* cubic antiperovskite Ca3NBi: GW (G0W0@PBE) calculated band gap 0.83 eV
* SnSSe, sheet: PBEsol hole effective mass m_h* harmonically averaged over directions 0.343 m0